DFT results

Zr3NiRh2 (Cmmm) was studied in DFT-r2SCAN, where its 4d orbital population per Zr atom (occupied states) equals 3.0, its centre of gravity of the occupied Zr 4d states with respect to the Fermi energy equals -2.81 eV, its 3d orbital population per Ni atom (occupied states) equals 8.8, its centre of gravity of the occupied Ni 3d states with respect to the Fermi energy equals -2.13 eV, its 4d orbital population per Rh atom (occupied states) equals 8.3 and its centre of gravity of the occupied Rh 4d states with respect to the Fermi energy equals -3.29 eV.
Sc3Pd4Al2 (P-3m1) was studied in DFT-r2SCAN, where its reflectance at 450 nm equals 38 %, its reflectance at 550 nm equals 43 %, its reflectance at 633 nm equals 53 % and its reflectance at 650 nm equals 54 %.
Within DFT-r2SCAN, Cu2ZnIn2S5 (Cm) is found to have a C46 of -5.8 GPa.
Within DFT-r2SCAN, Pd3Pt3Cu2 (Pmmm) is found to have a maximum ρλ over the transport axes of 7.15 ×10⁻¹⁶ Ω m².
Within DFT-r2SCAN, LaCo5P2 (Immm) is found to have a first-neighbor distance r(Co–P) of 2.12 Å and a first-neighbor distance r(La–P) of 2.98 Å.
Within DFT-r2SCAN, La2PdAg3 (Pmm2) is found to have a hyperbolic window width of 0.00 eV and an avg. Im ε_inter for λ from 800 to 2500 nm of 35.
Within DFT-r2SCAN, Mg6PdCu (I4/mmm) is found to have a 4d orbital population per Pd atom (occupied states) of 9.7, a centre of gravity of the occupied Pd 4d states with respect to the Fermi energy of -3.37 eV, a 3d orbital population per Cu atom (occupied states) of 9.9 and a centre of gravity of the occupied Cu 3d states with respect to the Fermi energy of -3.16 eV.
Within DFT-r2SCAN, BaNiRuAs2 (I-4m2) is found to have an absorption cross section per unit volume of a small sphere in water from 400 to 700 nm of 19 μm²/μm³ and an absorption cross section per unit volume of a small sphere in water from 700 to 1350 nm of 8.8 μm²/μm³.
Within DFT-r2SCAN, K2ZnSn (Cmcm) is found to have an average volume per atom of 35.5 Å^3/atom.
KAgS2O7 (P-1) was studied in DFT-r2SCAN, where its average volume per atom equals 14.3 Å^3/atom.
LaPdAl6 (P4/mmm) was studied in DFT-r2SCAN, where its electronic density of states at the Fermi level N(EF) equals 0.24 per eV per atom.
Within DFT-HSE06, AgGaO(SeO4) (C2/c) is found to have a calculated minimum direct band gap of 2.68 eV and a calculated band gap with SOC of 2.47 eV.
Within DFT-r2SCAN, Sr2Pd4Sn3As (P-4m2) is found to have a magnitude of CQ(As) of 80.9 MHz and a highest As NQR frequency of 40.4 MHz.
Ca2PdGe2 (C2/m) was studied in DFT-r2SCAN, where its absorption cross section per unit volume of a small sphere in water from 400 to 700 nm equals 16 μm²/μm³ and its absorption cross section per unit volume of a small sphere in water from 700 to 1350 nm equals 9.6 μm²/μm³.
IrPt2Al3 (P4/mmm) was studied in DFT-r2SCAN, where its Fermi-level density of states g(EF) in the presence of SOC equals 0.32 per eV per atom and its cohesive energy per atom with spin-orbit coupling (SOC) equals 5.54 eV/atom.
Within DFT-r2SCAN, La2Cu (I4/mmm) is found to have a 5d orbital population per La atom (occupied states) of 2.3, a centre of gravity of the occupied La 5d states with respect to the Fermi energy of -1.34 eV, a 4f orbital population per La atom (occupied states) of 0.1, a centre of gravity of the occupied La 4f states with respect to the Fermi energy of -1.06 eV, a 3d orbital population per Cu atom (occupied states) of 9.7 and a centre of gravity of the occupied Cu 3d states with respect to the Fermi energy of -3.00 eV.